Computed values

With r²SCAN, we obtain for Nb₁₀Mo in C2/m an unscreened free-carrier plasma energy ħω_p of 6.59 eV, a lowest of the three principal unscreened plasma energies of 6.40 eV, a lowest plasmon energy ħω_pl of 10.76 eV, a plasmonic figure of merit −ε′/ε″ at 633 nm of 0.17, a solar absorptance of an opaque sample of 30 % and a fraction of daylight transmitted by a 10-nm-thick film of 19 %.
Calculations on In2GaTiBr6 in P-1 with HSE yield a calculated E_gap of 2.07 eV.
With r²SCAN, we obtain for CaZn4 in Cmcm a CIE 1976 lightness of 88, a colour parameter a* of 1, a CIELAB b* of 3 and a C* (CIELAB color) of 3.
With r²SCAN, we obtain for orthorhombic-I ZrO₂ in Pbca an elastic stiffness constant C11 of 379 GPa, an elastic stiffness constant C12 of 187 GPa, an elastic stiffness constant C13 of 168 GPa, an elastic stiffness constant C22 of 286 GPa, an elastic stiffness constant C23 of 94.7 GPa and an elastic stiffness constant C33 of 365 GPa.
Calculations on Sr₅Mg₄Zn in P4/mmm with r²SCAN yield a wavelength of the reflectance dip of 690 nm and a reflectivity at the dip of 54 %.
Calculations on K₂CaCu₂Cl₆ in C2/m with r²SCAN+rVV10 yield a number of 3p electrons per potassium atom in filled states of 6.0, a centroid of the occupied K 3p PDOS (E_VBM = 0) of -13.55 eV, a number of 3d electrons per copper atom in filled states of 9.8, a centroid of the occupied Cu 3d PDOS (E_VBM = 0) of -0.85 eV, a number of 3p electrons per chlorine atom in filled states of 5.7 and a centroid of the occupied Cl 3p PDOS (E_VBM = 0) of -3.72 eV.
Calculations on Cs₂RbMnH₆ in I4/mmm with HSE yield a calculated E_gap of 0.89 eV.
With r²SCAN+rVV10, we obtain for InGaSe₃ in Cc a volume of 26.8 A^3/atom.
Calculations on MnNi₂AgN in P4/mmm with r²SCAN yield an absorptive part of the interband relative permittivity at 3 eV of 10 and an absorptive part of the interband relative permittivity at 5 eV of 9.2.
With r²SCAN+U+rVV10, we obtain for Cs₃FeBr₅ in I4/mcm an electric field gradient (EFG) Vzz at iron nuclei of 19.2 ×10²¹ V/m² and an EFG asymmetry (Fe) of 0.00.
Calculations on TlIn₂GaCl₄ in P2/m with r²SCAN+rVV10 shifted to the HSE06 gap yield a calculated blueshift of the absorption onset from the bandgap of 0.15 eV, an absorption threshold for vertical transitions at α = 10 μm⁻¹ of 3.10 eV, an α_dir(589 nm) of 0.53 per μm and a theoretical maximum power conversion efficiency of a 0.5 μm thick solar cell from direct absorption of 18.6 %.
Calculations on VRhPdZn in P4mm with r²SCAN yield a calculated E_gap of 0.00 eV.
Calculations on Ba₂Cd₂Sb₃ in C2/m with r²SCAN yield an Eg (r2SCAN, no SOC) of 0.26 eV.
With r²SCAN+rVV10, we obtain for Ho₅Sb₃ in P6₃/mcm an E_f of -1.09 eV/atom.
Calculations on LaTc₄Ge₂ in Cmmm with r²SCAN yield a N(EF) of 0.52 per eV per atom.
Calculations on Pb(PF₆)₂ in P4̄m2 with HSE yield a calculated smallest valence-to-conduction band separation at the same k-point of 8.26 eV, a calculated band gap with SOC of 6.85 eV and a calculated SOC-corrected minimum direct gap of 6.89 eV.